DFT results

1. SiO2(101) surface (α-cristobalite) bearing 4.9 OH/nm² as single silanols, reaction O-VCl3* + H2O + H2O → O-VCl2(OH)* + HCl + H2O (co-reactant's ligand exchange; following O-H* + VCl4 → O-VCl3* + HCl; the grafted V is bonded to one O and one OH of the surface), surface cell area 1.63 nm²: r²SCAN+rVV10 R(H-O) in the transition-state geometry, new bond 1.02 Å, R(H-Cl) in the transition-state geometry, new bond 1.44 Å, R(V-O) in the transition-state geometry, new bond 1.84 Å, transition-state interatomic distance of the O–H bond broken in the reaction, smaller of two values 1.38 Å, transition-state interatomic distance of the O–H bond broken in the reaction, larger of two values 1.52 Å, d(V–Cl) at the TS (bond cleaved) 2.58 Å
2. hydroxylated wurtzite ZnO(10-10) with 3.0 singly coordinated (terminal) OH, 3.0 bridging OH and 3.0 H2O per nm², reaction O-H* + Ti(OiPr)4 → O-Ti(OiPr)3* + iPrOH (first ligand exchange), surface cell area 1.34 nm²: r²SCAN+rVV10 (remark: crowded by its periodic images) R(H-O) in the transition-state geometry, new bond 1.12 Å, R(Ti-O) in the transition-state geometry, new bond 2.01 Å, d(O–H) at the TS (bond cleaved) 1.34 Å, d(Ti–O) at the TS (bond cleaved) 2.07 Å, lower bound on the imaginary frequency of the transition state 84 cm⁻¹